| crystal | space group | system | theory | remark | result |
|---|---|---|---|---|---|
| Zr2Nb9 | C2/m | - | r2SCAN meta-GGA | - | calculated band-gap energy 0.00 eV |
| RuIrCu | - | (101) thin film, about 10 Å thick | r2SCAN meta-GGA | - | work function 4.69 eV |
| monoclinic YBi₂Cu₃O₆ | C2/m | - | SevenNet-0+D3(BJ) (machine-learned potential) | - | frequency of the highest optical mode at Γ in the computed cell 676.3 cm⁻¹ |
| tetragonal LaYAl₂ | P4/mmm | Cd incorporated on the Al sublattice (Cd_Al), 1 in 16 | HISS | - | density of states within about 0.4 eV of the Fermi energy 0.354 states/eV per atom |
| tetragonal La₂Ag₃Zn₄In | P4̄m2 | neutral In antisite on the Ag site (In_Ag) (5-fold site), 30-atom cell, from the pure elements | vdW-DF | doubtful: it includes the strain energy of another functional's geometry | formation enthalpy -0.03 eV |
| hexagonal Hf₅NiSb₃ | P6₃/mcm | neutral interstitial N (Nᵢ), 36-atom cell, from the pure elements | MS1 | doubtful: it includes the strain energy of another functional's geometry | formation enthalpy -1.27 eV |
| RhCo3 | Pm-3m | Cu substituting for Rh, 1 in 8 | HISS | - | density of states within about 0.4 eV of the Fermi energy 0.368 states/eV per atom; spin polarization near E_F -45.57 %; net spin magnetic moment per cell 53.63 Bohr magnetons; highest spin magnetic moment among all atomic sites 2.150 Bohr magnetons |
| monoclinic V₂CuAu₃ | Pm | - | vdW-DF2 | - | net spin moment 0.59 μB/atom |
| monoclinic Al₈As₇Sb | Cm | neutral Al antisite on the As site (Al_As) (site 4 of 7), 32-atom cell | DSH | - | calculated largest E_g near the Fermi energy 0.251 eV; calculated occupied-unoccupied gap 0.000 eV; net spin magnetic moment per cell 2 Bohr magnetons; highest spin magnetic moment among all atomic sites 0.348 Bohr magnetons |
| hexagonal LaNi₂Ag₃ | P6/mmm | Al incorporated on the Ni sublattice (Al_Ni), 1 in 12 | r2SCAN meta-GGA | - | unit-cell parameter a 5.435 Å; unit cell dimension c 4.293 Å; per-atom volume change ΔV/V_0 1.245 % |
| Sn2Si6C5Ge3 | Pm | neutral Ge-on-Sn antisite (next to 3 C and 1 Ge), 32-atom cell, from the pure elements | optB88-vdW | doubtful: it includes the strain energy of another functional's geometry | formation enthalpy -0.76 eV |
| monoclinic RuPd₃SiGe₃ | Pm | - | r2SCAN meta-GGA | - | volume 15.4 A^3/atom |